First-principles data

| Compound | Space group | System | measured | Theory | Remark | Result |
|---|---|---|---|---|---|---|
| Ta3O7F | Cmmm | - | - | DFT (r2SCAN) | - | formation enthalpy -3.10 eV atom⁻¹ |
| (10$\bar{2}$) phosphoryl dibromide fluoride surface | P2$_1$/c | - | - | r2SCAN+rVV10 | perhaps lowered by a distortion | surface energy per unit area 0.14 J/m² |
| GdAlO3 perovskite | Pnma | (121) surface | - | DFT (r2SCAN) | - | surface energy per unit area 1.58 J/m² |
| sulfur | P3$_2$21 | - | S (Fddd): cohesive energy 279 kJ/mol (atomization enthalpy at 298 K) | diffusion Monte Carlo on cohesion (with LDA's fixed nodes) | - | DMC cohesive energy 2.79 eV atom⁻¹ |